Calculated properties

Within DFT (r2SCAN), FeNiAu2 in P4mm is found to have a Bader partial charge averaged over Fe sites of 0.65 e, a Bader partial charge averaged over Ni sites of -0.05 e and a Bader partial charge averaged over Au sites of -0.30 e.
Within DFT (r2SCAN), Ta2RuPt in P4/mmm is found to have a Bader partial charge averaged over Ta sites of 1.17 e, a Bader partial charge averaged over Ru sites of -0.78 e and a Bader partial charge averaged over Pt sites of -1.56 e.
Within DFT (r2SCAN), BaSrCr2O8 in R-3 is found to have a Bader partial charge averaged over Ba sites of 1.69 e, a Bader partial charge averaged over Sr sites of 1.72 e, a Bader partial charge averaged over Cr sites of 2.16 e and a Bader partial charge averaged over O sites of -0.97 e.
TiMoGa in I4/mmm was studied in DFT (r2SCAN), where its Bader partial charge averaged over Ti sites equals 1.28 e, its Bader partial charge averaged over Mo sites equals -0.13 e and its Bader partial charge averaged over Ga sites equals -1.16 e.
Co4Ir in Imma was studied in DFT (r2SCAN), where its Bader partial charge averaged over Co sites equals 0.21 e and its Bader partial charge averaged over Ir sites equals -0.83 e.
SrZnBe2F8 in C2/m was studied in DFT (r2SCAN), where its Bader partial charge averaged over Sr sites equals 1.77 e, its Bader partial charge averaged over Zn sites equals 1.55 e, its Bader partial charge averaged over Be sites equals 1.78 e and its Bader partial charge averaged over F sites equals -0.86 e.
Within r²SCAN+rVV10, C7H3FIN in P-1 is found to have a Bader partial charge averaged over C sites of 0.21 e, a Bader partial charge averaged over H sites of 0.10 e, a Bader partial charge averaged over N sites of -1.28 e, a Bader partial charge averaged over I sites of 0.19 e and a Bader partial charge averaged over F sites of -0.69 e.
V3BrCl7 in Cm was studied in r²SCAN+U+rVV10, where its Bader partial charge averaged over V sites equals 1.64 e, its Bader partial charge averaged over Br sites equals -0.56 e and its Bader partial charge averaged over Cl sites equals -0.62 e.
C16H12Cl3NO3 in P-1 was studied in r²SCAN+rVV10, where its Bader partial charge averaged over C sites equals 0.27 e, its Bader partial charge averaged over H sites equals 0.09 e, its Bader partial charge averaged over O sites equals -1.20 e, its Bader partial charge averaged over N sites equals -1.28 e and its Bader partial charge averaged over Cl sites equals -0.17 e.
Within DFT (r2SCAN), copper aluminum selenide in R3m is found to have a Bader partial charge averaged over Cu sites of 0.39 e, a Bader partial charge averaged over Al sites of 2.15 e and a Bader partial charge averaged over Se sites of -1.27 e.
Within DFT (r2SCAN), CrGa12Al6 in P-1 is found to have a Bader partial charge averaged over Cr sites of 0.14 e, a Bader partial charge averaged over Ga sites of -0.44 e and a Bader partial charge averaged over Al sites of 0.85 e.
Within r²SCAN+rVV10, PdTeS in P3m1 is found to have a Bader partial charge averaged over Pd sites of 0.11 e, a Bader partial charge averaged over Te sites of 0.43 e and a Bader partial charge averaged over S sites of -0.54 e.